1. Nb$_{2}$FeZn [Cmmm]: DFT-r2SCAN calculated VBM–CBM gap 0.0 eV
2. (100) Zr$_{4}$TaC$_{4}$ surface [I4/m], 7.3 Å film: DFT-r2SCAN density of states within about 0.2 eV of the Fermi energy 0.396 states/eV per atom